Calculations on Ru(10-11) with one Ru atom 4.4 Å below the surface replaced by Pt with RPBE on rescaled rev-vdW-DF2 geometries (remark: the same calculation in rev-vdW-DF2 missed its lab check on pure metals) yield a Pt-for-Ru substitution energy vs. solid platinum and ruthenium of -0.02 eV.

With RPBE on rescaled rev-vdW-DF2 geometries, we obtain for the Zr_Ir defect 3.5 Å beneath the Si-terminated (011) surface of IrSi (axes b < a < c) (remark: the same calculation in rev-vdW-DF2 missed its lab check on pure metals; a whole plane shifted sideways, so it may depend on the slab's size) a Zr-for-Ir substitution energy vs. solid zirconium and iridium of 0.18 eV.

With BEEF-vdW on rescaled rev-vdW-DF2 geometries, we obtain for H in place of one Si atom 0.6 Å below the Ni-terminated δ-Ni2Si(100) surface (axes b < a < c, H sits at the side of the vacancy, whose formation is included) (remark: the same calculation in rev-vdW-DF2 missed its lab check on pure metals; the clean slab may be magnetic) an E_sub(H_Si), references ½ H2 gas and solid Si of 2.13 eV.

With RPBE on rescaled rev-vdW-DF2 geometries, we obtain for the Pd_Si defect 2.6 Å beneath the Si-terminated MnP-type RhSi(011) surface (axes b < a < c) (remark: the same calculation in rev-vdW-DF2 missed its lab check on pure metals) a Pd-for-Si substitution energy vs. solid palladium and silicon of 2.80 eV and a seg. energy (ref. like site at depth 4.2 Å, negative favors this site) of -0.13 eV.

With BEEF-vdW on rescaled rev-vdW-DF2 geometries, we obtain for substitutional Sn on a top-layer Ti site of the Si/Ti-terminated C54 TiSi2(131) surface (axes a < b < c) (remark: the same calculation in rev-vdW-DF2 missed its lab check on pure metals) a substitution energy referenced to solid α-Sn and solid Ti of 1.07 eV and a seg. energy (ref. like site at depth 4.6 Å, negative favors this site) of -3.19 eV.

Calculations on Si/Ti-terminated TiSi(210) with one Si atom 5.0 Å below the surface replaced by Pt (axes b < c < a) with RPBE on rescaled rev-vdW-DF2 geometries (remark: the same calculation in rev-vdW-DF2 missed its lab check on pure metals) yield a Pt-for-Si substitution energy vs. solid platinum and silicon of 0.36 eV.

With RPBE on rescaled rev-vdW-DF2 geometries, we obtain for Ni_Ta defect at a depth of 0.9 Å in N-terminated ε-TaN(10-11) (remark: the same calculation in rev-vdW-DF2 missed its lab check on pure metals; a host atom moved far off its site) a substitution energy E_sub (Ni from FM bulk Ni, Ta to bulk Ta) of 1.82 eV and a seg. energy (ref. like site at depth 3.3 Å, negative favors this site) of -1.17 eV.

Calculations on Rh(100) with one Rh atom 3.7 Å below the surface replaced by Sc with rev-vdW-DF2 (remark: this method missed its lab check on pure metals) yield a Sc-for-Rh substitution energy vs. solid scandium and rhodium of -1.93 eV.

Calculations on the (111) face of molybdenum with one hafnium atom incorporated substitutionally in its first atomic layer with r2SCAN+rVV10 on rescaled rev-vdW-DF2 geometries (remark: the same calculation in rev-vdW-DF2 missed its lab check on pure metals) yield a Hf-for-Mo substitution energy vs. solid hafnium and molybdenum of -0.82 eV and a seg. energy (ref. like site at depth 5.2 Å, negative favors this site) of -0.70 eV.

Calculations on Si substituting for one Ni atom 3.4 Å beneath the (100) surface of ferromagnetic Ni with RPBE on rescaled rev-vdW-DF2 geometries (remark: the same calculation in rev-vdW-DF2 missed its lab check on pure metals) yield a Si-for-Ni substitutional energy E_subst (reference states: pure solid Si, pure ferromagnetic solid Ni) of -1.47 eV and a seg. energy (ref. like site at depth 5.2 Å, negative favors this site) of 0.03 eV.

Calculations on Mg in place of one Co atom 1.9 Å below the Co/Si-terminated CoSi2(110) surface (Mg relaxes off the site) with BEEF-vdW on rescaled rev-vdW-DF2 geometries (remark: the same calculation in rev-vdW-DF2 missed its lab check on pure metals; a host atom moved far off its site; metastable, as the impurity lies over 1 eV lower away from the site) yield a Mg-for-Co substitutional energy E_subst (reference states: pure solid Mg, pure ferromagnetic solid Co) of 2.06 eV and a seg. energy (ref. like site at depth 3.8 Å, negative favors this site) of -1.06 eV.

With RPBE on rescaled rev-vdW-DF2 geometries, we obtain for Cu(100) with one Cu atom 5.4 Å below the surface replaced by H (H sits at the side of the vacancy, whose formation is included) (remark: the same calculation in rev-vdW-DF2 missed its lab check on pure metals) an E_sub(H_Cu), references ½ H2 gas and solid Cu of 1.28 eV.

With RPBE on rescaled rev-vdW-DF2 geometries, we obtain for Rh in place of one Si atom 2.3 Å below the Mo/Si-terminated tetragonal MoSi2(110) surface (remark: the same calculation in rev-vdW-DF2 missed its lab check on pure metals) a Rh-for-Si substitution energy vs. solid rhodium and silicon of 1.95 eV and a seg. energy (ref. like site at depth 4.5 Å, negative favors this site) of -0.46 eV.

Calculations on an Zn atom occupying an Ni site in amorphous Ni55W45 (mean over sites) with RPBE on r2SCAN geometries (remark: not checked against measurements; a learned potential made the glass) yield an E_sub with μ_Zn and μ_Ni set to the bulk elements of 0.37 eV.

Calculations on Sc in place of one Si atom 3.3 Å below the Ni/Si-terminated NiSi(010) surface (axes b < a < c) with r2SCAN+rVV10 on rescaled rev-vdW-DF2 geometries (remark: the same calculation in rev-vdW-DF2 missed its lab check on pure metals) yield a Sc-for-Si substitution energy vs. solid scandium and silicon of 0.01 eV and a seg. energy (ref. like site at depth 5.0 Å, negative favors this site) of -0.35 eV.

Calculations on an Au atom occupying an Nb site in amorphous NbN (mean over sites) with RPBE on r2SCAN geometries (remark: not checked against measurements; a learned potential made the glass) yield an E_sub with μ_Au and μ_Nb set to the bulk elements of 2.91 eV.